DFT results

With DFT-r2SCAN, we obtain for Ag₃CrTe₄ (P4̄3m) a formation energy per atom of -0.07 eV atom⁻¹.
Calculations on Sn₅SiP₆ (Cm) with rVV10 (remark: doubtful: it relaxed to a cell whose proportions differ from the given one's by over 8%) yield a formation energy per atom of 0.03 eV atom⁻¹.
With RPA@r2SCAN, we obtain for GaY₂Al₃N₆ (P6̄m2) a formation energy per atom of -1.06 eV atom⁻¹.
With r2SCAN+D3(BJ), we obtain for Sn₂LaKO₆ (C2/m) (remark: doubtful: it includes the strain energy of another functional's geometry) a formation energy per atom of -2.24 eV atom⁻¹.
Calculations on In₃AuNi₂ (Cmmm) with optB88-vdW yield a formation energy per atom of -0.17 eV atom⁻¹.
Calculations on Pb₅C₃Ge₂ (I4̄m2) with DFT (LDA) (remark: doubtful: it includes the strain energy of another functional's geometry) yield a formation energy per atom of 1.12 eV atom⁻¹.
With DFT-r2SCAN, we obtain for Au2ZnSiS4 (Pmn21) a formation energy per atom of -0.45 eV atom⁻¹.
Calculations on PbCa₄O₅ (I4/m) with r2SCAN+rVV10 (remark: doubtful: it includes the strain energy of another functional's geometry) yield a formation energy per atom of -2.87 eV atom⁻¹.
With r2SCAN+rVV10, we obtain for Ba2Ni2SnSbGe4 (Amm2) a formation energy per atom of -0.48 eV atom⁻¹.
Calculations on Sn₈AuCuNi₂ (I4/mmm) with optB88-vdW (remark: doubtful: it includes the strain energy of another functional's geometry) yield a formation energy per atom of -0.07 eV atom⁻¹.
Calculations on CsCl₃ (R3̄m) with MACE-MPA-0 (machine-learned potential) yield a formation energy per atom of -1.17 eV atom⁻¹.
Calculations on CsRb2InI6 (R3) with rev-vdW-DF2 yield a formation energy per atom of -1.39 eV atom⁻¹.